DFT results

| Crystal | System | Theory | Remark | Quadrupole coupling C_Q of ¹⁷O [MHz] |
|---|---|---|---|---|
| amorphous In-Ga-Zn oxide (In:Ga:Zn = 2:1:3) | O atom (bonded to 1 In, 1 Ga and 1 Zn at 1.81 to 2.12 Å), defect-free, quenched sample 7 | r2SCAN with semicore states | such values missed their lab check; a learned potential made the glass | 5.52 |
| a-InGaO (In:Ga = 2:1) | O atom (bonded to 3 Ga at 1.79 to 1.94 Å), quenched, defect-free, sample ID 7 | r2SCAN with semicore states | such values missed their lab check; a learned potential made the glass | 5.42 |